Simulation summary

Y₅ZrSb₆ (C2/m), neutral Zr on the Y site (site 2 of 3), supercell size: 36 atoms, reference: pure elements
functional: r2SCAN+D3(BJ)-ATM
formation energy: 1.63 eV

TiMnSb (Pnma), (100) surface plane, d_slab = 13.4 Å
functional: BEEF-vdW
remark: doubtful
mean density of states in a window of roughly ±0.2 eV centred on EF: 0.617 states/eV per atom
spin polarization P close to the Fermi level: -56.29 %
largest local spin magnetic moment μ_spin: 2.965 μ_B

Y2InN (Cmcm)
functional: r2SCAN+D3(BJ)
mean density of states in a window of roughly ±0.2 eV centred on EF: 0.668 states/eV per atom

Sc₄PdNi₂Cu (R-3m)
functional: hybrid DFT (HSE06)
mean density of states in a window of roughly ±0.4 eV centred on EF: 0.502 states/eV per atom